Simulation summary

| formula | case | functional | remark | result |
|---|---|---|---|---|
| bare ZrN(100) surface | etch step CH3F(g) → CH3 (on 1 Zr) + F (on 1 Zr) (CH3F breaking its C-F bond), 1.36 nm² surface cell | transition-state theory on RPBE//r2SCAN+rVV10 | not checked against measurements | log10 of the rate of passing over the activation barrier in s⁻¹ per available site, gas reactant at 1 Torr, 25 °C -3.9; log10 of the rate of passing over the activation barrier in s⁻¹ per available site, gas reactant at 1 Torr, 250 °C -0.8; log10 of the rate of passing over the activation barrier in s⁻¹ per available site, gas reactant at 1 Torr, 600 °C 1.1 |
| α-quartz SiO2(10-10) at a vicinal silanol density of 7.6 nm⁻² | reaction O-H* + WF6 → O-WF5* + HF (first ligand exchange), 1.31 nm² surface cell | transition-state theory on rev-vdW-DF2//r2SCAN+rVV10 | r2SCAN+rVV10 missed its lab check on barriers | log10 of the gas-surface reaction rate in s⁻¹ per free site at a reactant gas pressure of 1 Torr and 100 °C -5.4; log10 of the gas-surface reaction rate in s⁻¹ per free site at a reactant gas pressure of 1 Torr and 200 °C -4.2; log10 of the gas-surface reaction rate in s⁻¹ per free site at a reactant gas pressure of 1 Torr and 300 °C -3.4; log10 of the gas-surface reaction rate in s⁻¹ per free site at a reactant gas pressure of 1 Torr and 400 °C -2.8; log10(k/s⁻¹) from the adsorbed state at 100 °C 2.9; log10(k/s⁻¹) from the adsorbed state at 200 °C 4.6 |